DFT results

When interstitial chlorine in amorphous indium gallium zinc oxide (In:Ga:Zn = 1:3:2) (site that at charge -1 holds Cl as chloride bridging one Zn cation at 2.35 Å and two In cations at 2.54 and 2.67 Å, Fermi energy at the conduction band bottom, half of one Cl₂ molecule as reference) is calculated with HISS (remark: a learned potential made the glass; not checked against measurements; one site in one model), the E^f (q = -1) is -1.01 eV. When a single N-for-O substitution in a low-density model of amorphous InGaZnO₄ at 5.53 g/cm³ (O site whose first shell was In at 2.13, 2.16, 2.22 and 2.34 Å, electron chemical potential at the CBM, atomic chemical potentials set by ½N₂ and ½O₂) is calculated with hybrid DFT (HSE06) (remark: a learned potential made the glass; not checked against measurements, and a related check on crystals missed; one site in one model), the E^f (q = +1) is 5.63 eV and the E^f (q = -1) is 3.76 eV. We ran r2SCAN+rVV10//rev-vdW-DF2 on CHCCHC adsorbed on Ni/Si-terminated NiSi(010) (axes b < a < c) (remark: the same calculation in rev-vdW-DF2 missed its lab check; the surface itself rearranges) and found that its ΔE_form (ref. CH₄(g) and H₂(g)) is 5.71 eV. When interstitial H near the Al₂O₃/Al₀.₂₅Ga₀.₇₅N(0001) interface (4.6 Å into the Al0.25Ga0.75N from interface 1, the Ga face, (0001), of Al0.25Ga0.75N against Al2O3, bonded to 1 N at charge +1, bonded to 1 Al + 2 Ga at charge -1, Fermi level at the VBM of Al0.25Ga0.75N, against H2 molecules) is calculated with hybrid DFT (HSE06) (remark: one site in one model; not checked against measurements), the defect formation energy E_f for q = +1 is -0.92 eV. We ran DFT (r2SCAN) on hydrogen interstitial near the interface between monoclinic HfO₂(001) and amorphous SiO₂ (6.3 Å into the amorphous SiO2 from interface 1, bonded to 1 O at charge +1, bonded to 1 Si at charge -1, Fermi level at the VBM of monoclinic HfO2, against H2 molecules) (remark: one site in one model; its depth differs with its charge; not checked against measurements) and found that its defect formation energy E_f for q = -1 is 4.78 eV. We ran optB88-vdW//rev-vdW-DF2 on MeCp adsorbed on Pt(111) (remark: the same calculation in rev-vdW-DF2 missed its lab check) and found that its ΔE_form (ref. CH₄(g) and H₂(g)) is 4.47 eV. We ran optB88-vdW//rev-vdW-DF2 on MoHCp adsorbed on Si-terminated hexagonal MoSi2(10-11) (remark: the same calculation in rev-vdW-DF2 missed its lab check) and found that its formation energy, ΔE_form, using solid Mo, CH₄ gas and H₂ gas as references is 3.86 eV. When Ti(C₂H₅)I₃ adsorbate on Al₃Ti(110), Al-terminated is calculated with RPBE//rev-vdW-DF2 (remark: the same calculation in rev-vdW-DF2 missed its lab check), the formation energy ΔEf with respect to solid titanium and gaseous CH₄, HI and H₂ is -2.45 eV. We ran optB88-vdW//rev-vdW-DF2 on CH₃C(C)CH/Ru(10-11) (remark: the same calculation in rev-vdW-DF2 missed its lab check) and found that its ΔE_form (ref. CH₄(g) and H₂(g)) is 2.64 eV. We ran RPBE//rev-vdW-DF2 on SiHI2 adsorbed on Ru/Si-terminated CsCl-type RuSi(110) (remark: the same calculation in rev-vdW-DF2 missed its lab check) and found that its reaction energy to form it from the gases HI, SiH₄ and H₂ is -2.15 eV. We ran optB88-vdW//rev-vdW-DF2 on Al(CH₃)Cl/W(110) (remark: the same calculation in rev-vdW-DF2 missed its lab check; a bond is so stretched that an adsorbate may be little more than its pieces; some starts fell apart, so it may be short-lived) and found that its formation energy ΔEf with respect to solid aluminum and gaseous CH₄, HCl and H₂ is -2.51 eV. We ran HSE06 (relaxed in HSE06) on F on O's site in amorphous In-Ga-Zn oxide (In:Ga:Zn = 1:1:4) (at an O site originally bonded to Zn at 1.94 Å, Zn at 1.99 Å, Zn at 2.01 Å, Zn at 2.02 Å, Fermi level at the conduction band minimum, against ½F2 and ½O2) (remark: a learned potential made the glass; not checked against measurements; one site in one model; may include the glass's own relaxation; in a larger cell the conduction band may take its electrons) and found that its E^f (q = -1) is 0.69 eV. When CH₃CC adsorbed on Ni-terminated δ-Ni₂Si(100) (axes b < a < c) is calculated with optB88-vdW//rev-vdW-DF2 (remark: the same calculation in rev-vdW-DF2 missed its lab check), the ΔE_form (ref. CH₄(g) and H₂(g)) is 3.56 eV. We ran r2SCAN+rVV10//rev-vdW-DF2 on Mo(NH₃)Br₄ adsorbed on the Mo/N-terminated (001) surface of β-Mo₂N (remark: the same calculation in rev-vdW-DF2 missed its lab check; may include the slab's own magnetism) and found that its formation energy ΔEf with respect to solid molybdenum and gaseous HBr, NH₃ and H₂ is -8.81 eV. When interstitial H near the interface of Al2O3 on As-terminated In0.5Ga0.5As(001) (1.2 Å into the In0.5Ga0.5As from interface 2, the lower As-terminated (001) face of In0.5Ga0.5As against Al2O3, bonded to 1 As at charge +1, bonded to 1 As at charge -1, Fermi level at the VBM of In0.5Ga0.5As, against H2 molecules) is calculated with HISS (remark: one site in one model; not checked against measurements), the defect formation energy E_f for q = +1 is -0.94 eV and the defect formation energy E_f for q = 0 is 0.22 eV. When the CCCHCHCCHCHCH ring adsorbed on Rh(111) is calculated with rev-vdW-DF2 (remark: this method missed its lab check), the ΔE_form (ref. CH₄(g) and H₂(g)) is 7.96 eV.